Computed values

CaSc₂MoO₆ (P1) by r2SCAN+U => energy above hull 74 meV/atom, density 4.35 g/cm³